Simulation summary

r2SCAN run on P42/nmc ZrO2 containing 6.25 cation% Al, 3.12 cation% Ge and compensating vacancies on 1.56% of O sites, fully relaxed Zr29Al2GeO63 supercell, one special quasi-random structure (remark: not checked against measurements; the tetragonal cell is distorted, and is tetragonal only on average) finished: one third of the trace of the optical dielectric tensor = 4.89
LDA run on t-phase ZrO2 (P42/nmc) with 6.25% In (cation-site basis) and 1.56% compensating O vacancies (O-site basis), in-plane cell vectors of the polar phase's (001) plane scaled by -2% biaxial strain, own orientation of lowest energy, one special quasi-random Zr30In2O63 cell (remark: not checked against measurements) finished: one third of the trace of the optical dielectric tensor = 5.55
HSE06 run on monoclinic HfO2 (P21/c) alloyed with Lu and Nb at 6.25% and 6.25% of the metal sites, respectively, fully relaxed Hf28Lu2Nb2O64 supercell, one special quasi-random structure (remark: not checked against measurements) finished: one third of the trace of the optical dielectric tensor = 4.33
PBEsol run on cerium-doped tetragonal-phase HfO2 (P42/nmc), doping level 12.5% of cation sites, in-plane cell vectors of the polar phase's (111) plane scaled by -2% biaxial strain, own orientation of lowest energy, one special quasi-random Hf28Ce4O64 cell (remark: not checked against measurements; the tetragonal cell is distorted, and is tetragonal only on average) finished: one third of the trace of the optical dielectric tensor = 5.40